Simulation summary

- BPSG oxide with atomic ratios B/Si = 3/14 and P/Si = 2/14 (simulation cell Si28B6P4O75), reaction Si-O + HBr → Si-Br + H-O of one molecule with one Si-O bond, at one 1.62 Å bond picked for a low transition state, with the attacked Si bonded to 4 O, and the leaving O to 1 B and 1 Si at an angle of 123° to the bond: r2SCAN+rVV10 (remark: not checked against measurements; the glass is a bond-switching model) encounter complex energy relative to the infinitely separated molecule and glass -0.35 eV
- amorphous As2Se3, reaction As-Se + HF → As-F + H-Se of one molecule with one As-Se bond, at one 2.41 Å bond picked as typical, with the attacked As bonded to 3 Se, and the leaving Se to 2 As at an angle of 94° to the bond: PBE0-D3(BJ) on r2SCAN+rVV10 geometries (remark: not checked against measurements; a learned potential made the glass) encounter complex energy relative to the infinitely separated molecule and glass -0.36 eV